With derived from the study of a defect (r²SCAN, against HSE06's band edges), and from the study of self-trapping (r²SCAN, with the carrier's self-interaction removed), we obtain for interstitial H in Pr3ErO6 (R-3) a cost of replacing a hole by a proton of -1.37 eV.